## RbYAl8 [C2/m], (010) in-plane biaxial strain of +0.5%
optB88-vdW results
remark: doubtful
density of states within about 0.2 eV of the Fermi level: 0.260 states/eV per atom

## WMo3 [C2/m], (010) in-plane biaxial strain of -1%
PBEsol results
theoretical band gap: 0.00 eV